CaCo2Cu2 (I4/mmm) | DFT (r2SCAN) | energy of formation 0.28 eV per atom
tetragonal LiCdZnInTe4 (I-4, no. 82) | DFT (r2SCAN) | energy of formation -0.67 eV per atom
MgAl3NOF12 (R3m) | the Bethe-Salpeter equation for an X-ray absorption spectrum (on r2SCAN's bands) | cross-section at the first peak of the N K edge by the Bethe-Salpeter equation 17.52 Mb
monoclinic Be2Sn2AsP3 (C2, no. 5) | AMSET without the carriers' screening of phonons (r2SCAN's bands fitted to HSE06's, with spin-orbit coupling) | mobility of holes at 300 K by AMSET 429 cm²/(V s) | peak power factor with holes at 300 K by AMSET 14.4 μW/(cm K²) | Seebeck coefficient with 10¹⁹ holes per cm³ at 300 K by AMSET 203 μV/K | peak figure of merit with holes at 300 K for an assumed lattice 0.24 | mobility of holes at 300 K by AMSET along the second-best axis 370 cm²/(V s) | rate at which polar phonons scatter holes in the pure crystal at 300 K 11.8 per ps
hexagonal Ba4Al2O7 (P63/mmc, no. 194) | DFT-PBEsol | net moment 0.00 μB per atom
MgPt3O6 (Cmmm) | DFT (r2SCAN) | mean linear thermal expansion at 300 K in the full quasi-harmonic approximation by r2SCAN 6.0 10⁻⁶/K | share of the positive part of the expansion at 300 K that modes with a negative Grüneisen parameter cancel, by r2SCAN 0.00 %
tetragonal W6Mo4Tc3Al (P4/mmm, no. 123) | DFT-PBEsol | shear modulus 135 GPa | Young's modulus 350 GPa
α-CoSO4 | r2SCAN+U | largest atomic moment 2.62 μB | magnetisation 0.00 T | lead of parallel spins over the best other order -7 meV per magnetic atom [measured: ordered moment 3.3 μB (α, for Co, 4.2 K)]